DFT results

formula	space group	functional	result	expt.
La3Ru4Ir4B6	Fmmm, orthorhombic	r2SCAN	density 11.43 g/cm³; energy above the lowest-energy combination of other phases 7 meV atom⁻¹; cohesion energy 6.71 eV/atom; density of states at the Fermi level 0.35 per eV per atom	-
TiSe5	Fmm2, orthorhombic	r2SCAN+D4	density 4.82 g/cm³; energy above the lowest-energy combination of other phases 73 meV atom⁻¹; density of states at the Fermi level 0.01 per eV per atom	-
SrAl2Ge2As2	R-3m, rhombohedral	r2SCAN+rVV10	density 4.35 g/cm³; energy above the lowest-energy combination of other phases 19 meV atom⁻¹; cohesion energy 4.00 eV/atom	-
SrO (strontium oxide)	P63/mmc, hexagonal	r2SCAN+rVV10	density 5.06 g/cm³; cohesion energy 5.39 eV/atom	SrO (Fm-3m): density 5.04 g/cm³, cohesive energy 1002 kJ/mol, or 5.193 eV per atom (atomization energy of the solid, per formula unit)
MnNiAl2	P4/mmm, tetragonal	r2SCAN	density 5.44 g/cm³; energy above the lowest-energy combination of other phases 7 meV atom⁻¹; cohesion energy 4.26 eV/atom; density of states at the Fermi level 0.42 per eV per atom	-
Sc2Hf5N8	I4/mmm, tetragonal	r2SCAN	density 10.00 g/cm³; energy above the lowest-energy combination of other phases 48 meV atom⁻¹; cohesion energy 7.16 eV/atom; density of states at the Fermi level 0.13 per eV per atom	-
HoCr6Ge4C	R-3m	r2SCAN	density 7.43 g/cm³; energy above the lowest-energy combination of other phases 53 meV atom⁻¹; density of states at the Fermi level 0.44 per eV per atom	-
BaPd2CdSn	P4/nmm, tetragonal	r2SCAN	density 7.86 g/cm³; energy above the lowest-energy combination of other phases 111 meV atom⁻¹; cohesion energy 3.49 eV/atom; density of states at the Fermi level 0.39 per eV per atom	-